According to r²SCAN+rVV10, the (102) surface plane of MgHg2CdS4 (I-42m) (terminated by MgHg2CdS4 over MgHg2CdS4) has a perpendicular relaxation of the outermost sulfur atoms away from the slab's central plane of 0.17 angstrom, a perpendicular relaxation of the outermost cadmium atoms away from the slab's central plane of -0.49 angstrom, a perpendicular relaxation of the outermost mercury atoms away from the slab's central plane of -0.47 angstrom and a perpendicular relaxation of the outermost magnesium atoms away from the slab's central plane of -0.42 angstrom. According to r²SCAN, the (100) surface plane of Ba3LaPt2O9 (C2/c) (terminated by half a plane of O over half a plane of O and O) has a perpendicular relaxation of the outermost oxygen atoms away from the slab's central plane of -0.43 angstrom. At the r²SCAN level, the (100) surface plane of NbCoAs (Pnma) (terminated by Nb over Co) shows a perpendicular relaxation of the outermost niobium atoms away from the slab's central plane of -0.58 angstrom. According to r²SCAN, the (001) surface plane of GdCu2Si2 (I4/mmm) (terminated by half a plane of Gd over Si) has a perpendicular relaxation of the outermost gadolinium atoms away from the slab's central plane of -0.34 angstrom. According to r²SCAN, the (010) surface plane of Zr6O2N (Pnnm) (terminated by Zr over 2 Zr) has a perpendicular relaxation of the outermost zirconium atoms away from the slab's central plane of -0.18 angstrom. At the r²SCAN level, the (110) surface plane of PrO (Fm-3m) (terminated by half a plane of PrO over PrO) shows a perpendicular relaxation of the outermost praseodymium atoms away from the slab's central plane of -0.12 angstrom and a perpendicular relaxation of the outermost oxygen atoms away from the slab's central plane of -0.15 angstrom. According to r²SCAN+rVV10, the (010) surface plane of Li(O2)4 (P2/m) (terminated by half a plane of O over 2 O and LiO2) has a perpendicular relaxation of the outermost oxygen atoms away from the slab's central plane of -0.10 angstrom. According to r²SCAN, the (110) surface plane of In2Ge2O7 (Fd-3m) (terminated by half a plane of O over half a plane of InGe, half a plane of O and InGeO3) has a perpendicular relaxation of the outermost oxygen atoms away from the slab's central plane of -0.08 angstrom. At the r²SCAN level, the (001) surface plane of YIrSi2 (Immm) (terminated by YSi2 over 2 Ir) shows a perpendicular relaxation of the outermost silicon atoms away from the slab's central plane of -0.28 angstrom and a perpendicular relaxation of the outermost yttrium atoms away from the slab's central plane of -0.05 angstrom. According to r²SCAN, the (010) surface plane of FeMo3S4 (P-1) (terminated by FeS over S) has a perpendicular relaxation of the outermost iron atoms away from the slab's central plane of -0.99 angstrom and a perpendicular relaxation of the outermost sulfur atoms away from the slab's central plane of 0.10 angstrom. According to r²SCAN, the (101) surface plane of LaAu2In2 (I4/mmm) (terminated by half a plane of La over In) has a perpendicular relaxation of the outermost lanthanum atoms away from the slab's central plane of -0.49 angstrom. At the r²SCAN level, the (311) surface of SrIr2 (Fd-3m) (ending in half a plane of Ir over Sr) shows a perpendicular relaxation of the outermost iridium atoms away from the slab's central plane of -0.45 angstrom. At the r²SCAN level, the (11-20) surface plane of La3AgSiS7 (P63) (terminated by half a plane of Ag2Si2S2 over S) shows a perpendicular relaxation of the outermost silver atoms away from the slab's central plane of -0.14 angstrom, a perpendicular relaxation of the outermost silicon atoms away from the slab's central plane of -1.00 angstrom and a perpendicular relaxation of the outermost sulfur atoms away from the slab's central plane of -0.22 angstrom. At the r²SCAN level, the (111) surface plane of cubic double perovskite Ba2CaMoO6 (terminated by half a plane of Ca over Ba) shows a perpendicular relaxation of the outermost calcium atoms away from the slab's central plane of -0.17 angstrom. At the r²SCAN+rVV10 level, the (010) surface of Ba2MgBiSb (Cmc21) (ending in Ba over Bi) shows a perpendicular relaxation of the outermost barium atoms away from the slab's central plane of -0.28 angstrom. According to r²SCAN, the (101) surface plane of HfCo2Si2 (I4/mmm) (terminated by half a plane of Hf over Co) has a perpendicular relaxation of the outermost hafnium atoms away from the slab's central plane of -0.34 angstrom. At the r²SCAN level, the (001) surface plane of triclinic BiTaO4 (terminated by O over Bi, O, O, Ta and O) shows a perpendicular relaxation of the outermost oxygen atoms away from the slab's central plane of -0.15 angstrom. According to r²SCAN, the (010) surface plane of Rb2BeF4 (Pnma) (terminated by F over Rb2BeF2) has a perpendicular relaxation of the outermost fluorine atoms away from the slab's central plane of -0.12 angstrom. At the r²SCAN level, the (0001) surface of ZrTiN2 (R-3m) (ending in half a plane of Ti over N) shows a perpendicular relaxation of the outermost titanium atoms away from the slab's central plane of -0.30 angstrom. According to r²SCAN, the (100) surface plane of S-phase MgCuAl2 (terminated by MgCuAl2 over MgCuAl2) has a perpendicular relaxation of the outermost magnesium atoms away from the slab's central plane of -0.09 angstrom, a perpendicular relaxation of the outermost copper atoms away from the slab's central plane of -0.06 angstrom and a perpendicular relaxation of the outermost aluminum atoms away from the slab's central plane of -0.01 angstrom. At the r²SCAN level, the (111) surface plane of Mg6Se5S (C2/m) (terminated by Mg2Se2 over Mg2SeS) shows a perpendicular relaxation of the outermost magnesium atoms away from the slab's central plane of -0.27 angstrom and a perpendicular relaxation of the outermost selenium atoms away from the slab's central plane of 0.15 angstrom. At the r²SCAN level, the (001) surface plane of MgAu2F8 (P21/c) (terminated by F over F and Au) shows a perpendicular relaxation of the outermost fluorine atoms away from the slab's central plane of 0.16 angstrom. At the r²SCAN+U level, the (010) surface plane of Sr2FeUO6 (P21/c) (terminated by O over O) shows a perpendicular relaxation of the outermost oxygen atoms away from the slab's central plane of -0.22 angstrom. At the r²SCAN level, the (010) surface plane of Ga2Ti7O6 (C2/m) (terminated by Ga2Ti7O6 over Ga2Ti7O6) shows a perpendicular relaxation of the outermost gallium atoms away from the slab's central plane of 0.12 angstrom.